formula & symmetry & system & functional & Voronoi atomic spin population ρ [electrons] \\
\hline
diamond cubic silicon & Fd$\bar{3}$m, cubic & Ti at an interstitial site, charge +1, spin 3/2, about Td symmetry, nucleus: Si with 4 Si at 2.33 to 2.36 Å, 4.8 Å from the atom with the most spin, mean of 4 alike & PBEsol on HSE06 geometries & 0.017 \\